Computed values

bare Si(100), with buckled dimers (p(2×2)), reaction ZrCl4 → ZrCl3* + Cl* (dissociative adsorption), cell area 1.18 nm²
functional: r²SCAN+rVV10
ΔZPE of adsorption prior to reaction: 0.04 eV
zero-point correction to the reaction energy (from the separated reactants to the product): 0.04 eV